Computed values

When CH3C(CH)C(CH2)CH3/RuSi(110) (CsCl-type, Ru/Si-terminated) is calculated with rev-vdW-DF2, the Bader net charge Q_ads is -0.89 e, the adsorbate-induced work function change, one adsorbate per 0.97 nm² is -0.92 eV and the highest-frequency harmonic mode of the adsorbate is 3085 cm-1.
We ran rev-vdW-DF2 on the C2/CoSi(100) adsorption system (Co/Si-terminated, precovered with 15.4 Si atoms nm⁻²) (slab cell with a surface area of 1.17 nm²) (remark: the surface itself rearranges) and found that its Bader net charge Q_ads is -3.15 e, its adsorbate-induced work function change is 0.02 eV and its highest-frequency harmonic mode of the adsorbate is 1073 cm-1.
We ran rev-vdW-DF2 on CH3CC adsorbed on Al-terminated Al3Ta(110) and found that its Bader net charge Q_ads is -1.84 e, its adsorbate-induced work function change, one adsorbate per 1.4 nm² is -0.24 eV and its highest-frequency harmonic mode of the adsorbate is 3015 cm-1.
We ran rev-vdW-DF2 on the SiH2Cl/NiSi(111) adsorption system (Ni/Si-terminated, precovered with 2.6 Si atoms nm⁻²) (slab cell with a surface area of 1.16 nm²) and found that its Bader net charge Q_ads is 0.01 e, its adsorbate-induced work function change is 0.01 eV and its highest-frequency harmonic mode of the adsorbate is 2162 cm-1.
When SiMe2Cl2 adsorbed on bare Rh(111) (intact molecule, surface coverage 1.01 nm^-2) is calculated with r2SCAN+rVV10 (remark: at best metastable, as a reacted form is lower in r2SCAN+rVV10), the sum of the net atomic Bader charges over the adsorbate is 0.05 e and the work function shift upon adsorption is -1.56 eV.
We ran rev-vdW-DF2 on CHCHCHCCH adsorbed on the Cu(111) surface and found that its Bader net charge Q_ads is -1.09 e, its adsorbate-induced work function change, one adsorbate per 0.9 nm² is -0.54 eV and its highest-frequency harmonic mode of the adsorbate is 3023 cm-1.
When CCHCHCHC on (131)-oriented C54 TiSi2 with a mixed Si/Ti terminating layer (crystal axes chosen so that a < b < c) is calculated with rev-vdW-DF2, the Bader net charge Q_ads is -3.47 e, the adsorbate-induced work function change, one adsorbate per 1.11 nm² is -0.17 eV and the highest-frequency harmonic mode of the adsorbate is 3073 cm-1.
We ran rev-vdW-DF2 on CNH adsorbed on the Ni(111) surface and found that its Bader net charge Q_ads is -0.33 e, its adsorbate-induced work function change, one adsorbate per 0.85 nm² is -0.35 eV and its highest-frequency harmonic mode of the adsorbate is 3454 cm-1.